First-principles data

r²SCAN predicts that Sr2TaIr4Ge3 (space group P-4m2) has a first-neighbor distance r(Ir–Ge) of 2.49 Å, a first-neighbor distance r(Ta–Ir) of 2.56 Å and a first-neighbor distance r(Sr–Ge) of 3.24 Å.